DFT results

We ran r2SCAN meta-GGA on an O atom (bonded to 3 In; 3.69 Å from the defect) at an O vacancy holding one H (charge -1; as H on metal; the missing O was bonded to 1 In, 2 Ga and 1 Zn; nearest metals Ga at 2.0 Å, Zn at 2.0 Å, Ga at 2.2 Å, In at 2.4 Å and Zn at 3.3 Å) in amorphous-phase InGaZnO₄ (remark: not checked against measurements; a learned potential made the glass; it may ionize in a larger cell; metals trap two of the electrons, and in HSE06 such forms are almost never as stable as charge +1; without the cell's charged background, about 0.2 eV higher per unit of positive charge; with the core hole its sign may differ) and found that its initial-state O 1s core-level binding energy shift relative to the O average in the defect-free film is -0.50 eV and its O 1s binding energy shift without final-state effects, relative to the same atom in the absence of the defect is 0.03 eV.